[r2SCAN+D3(BJ)] Sn2S3Se (space group C2/m), sheet, 1 layer: VBM depth below vacuum = 6.58 eV